Computed values

Compound & Symmetry & Theory & Result \\
\hline
CaPbI4 & C2/m & r2SCAN+rVV10 & Pb 6s orbital occupancy per atom 2.0; normalized first moment of the occupied Pb 6s projected density of states about the VBM -6.86 eV; Pb 6p orbital occupancy per atom 1.6; I 5p orbital occupancy per atom 5.5; normalized first moment of the occupied I 5p projected density of states about the VBM -1.58 eV \\
monoclinic rubidium cerium samarium selenide Rb2CeSm2Se6 & C2/m, No. 12 & r2SCAN+rVV10 & nearest-neighbour Ce–Se distance 2.86 Å; nearest-neighbour Sm–Se distance 2.92 Å; nearest-neighbour Rb–Se distance 3.44 Å \\